Simulation summary

Calculations on Ar at a vacancy trap on the Ni sublattice of Al3Ni2 [P-3m1] (Ar next to 6 Al and 1 Ni, host Al displaced off the lattice sites, including the vacancy's formation, Ar taken from Ar gas, removed Ni referred to the pure element) with RPBE on rescaled r²SCAN geometries (remark: not checked against measurements) yield a solution energy without ZPE correction of 7.11 eV and an energy of dissolution (r2SCAN ZPVE included) of 7.14 eV.
With optB86b-vdW on r²SCAN geometries, we obtain for Sb(Sc) in ScAl3 [Pm-3m] (Δμi ≤ 0 and vacancy E_f ≥ 0 as the only bounds on the rich limits, no limits from other compounds) (remark: not checked against measurements) a solution energy of Sb under Al-rich conditions, relative to bulk Sb of 2.22 eV and a solution energy of Sb under Sc-rich conditions, relative to bulk Sb of 4.14 eV.
With RPBE on r²SCAN geometries, we obtain for Au on Ti's site in TiSi2 [Cmcm] (rich limits set by the pure elements or spontaneous vacancies, ignoring other compounds) (remark: not checked against measurements) a solution energy of Au under Ti-rich conditions, relative to bulk Au of 3.95 eV and a solution energy of Au under Si-rich conditions, relative to bulk Au of 2.57 eV.
With r2SCAN, we obtain for Sc(Ta) in TaN [P-62m] (energetically preferred site among the inequivalent ones) (remark: not checked against measurements; may not be converged with the cell's size) a dissolution energy of Sc with elemental bulk Sc and Ta as reference states of -2.00 eV.